NV⁻ in 3C-SiC | PBE (216 sites) | axial zero-field splitting (ZFS) constant D: 969.7 MHz | E: 2.02 MHz | isotropic ¹³C HFCC at C1: 53.0 MHz | ¹³C dipolar hyperfine coupling b at C1: 21.7 MHz
negatively charged NV center with one side-site and one back-site silicon atom in diamond strained by (−0.7%, +2%, +0.5%) | PBE spin-spin tensor | axial zero-field splitting (ZFS) constant D: 2819 MHz | E: 562 MHz
charge-neutral VV centre with a single back-site tin in 3C-SiC under an applied strain of (+0.4, −0.6, −0.2)% | PBE (216 sites) | axial zero-field splitting (ZFS) constant D: 946.1 MHz | isotropic ¹³C HFCC at C1: 78.9 MHz | ¹³C dipolar hyperfine coupling b at C1: 19.2 MHz